Computed values

La2VAgN (P4/mmm); r2SCAN meta-GGA; density of states at the Fermi energy 0.48 per eV per atom